Simulation summary

We ran OFR2 on a neutral vacancy on the Ge sublattice (VGe) in Sc3Ag4Ge2 (space group P31m, trigonal) (27-atom cell, from the pure elements) (remark: doubtful: it includes the strain energy of another functional's geometry) and found that its formation energy E_f is 2.49 eV.
When the neutral O self-interstitial (O_i) in barium cobaltite (space group R-3m, rhombohedral) (30-atom cell) is calculated with r2SCAN, the maximum host-atom displacement is 0.723 Å.
When a neutral vacancy on the Pt sublattice (VPt) (next to 6 Fe and 6 Ni) in Fe4Pt3Ni5 (space group Amm2, orthorhombic) (24-atom cell, from the pure elements) is calculated with r²SCAN+rVV10, the formation energy E_f is 3.09 eV.
We ran r2SCAN on a Ge atom occupying an As lattice site (GeAs) in KLi2As (space group R-3m, rhombohedral) (1 in 16) and found that its ΔE_sub is 2.60 eV.
We ran DD-r²SCANH on In3AlP2Sb2 (space group Cmm2, orthorhombic) and found that its theoretical widest DOS gap near the Fermi level E_F is 0.810 eV and its theoretical E_LUMO − E_HOMO is 0.810 eV.
When a Ga atom occupying a Ge lattice site (GaGe) in Sn2GeSi2 (space group C2/m, monoclinic) (1 in 6) is calculated with r2SCAN, the ΔE_sub is 0.03 eV.
When the LiBaGaP2(100) surface (space group C2/m, monoclinic) (21.6 Å film) is calculated with HSE06, the EA is 2.45 eV.
We ran r2SCAN on the Au5Ag(10-10) surface (space group P-62m, hexagonal) (4.3 Å film) (remark: doubtful) and found that its work function Φ is 5.28 eV.